Within DFT-LDA, Sc2SbSe in #166 is found to have an incompressibility of 86 GPa.
CdZn3Hg2S5Se in Cm was studied in r2SCANh+SOC, where its atomic volume equals 22.8 Å³/atom.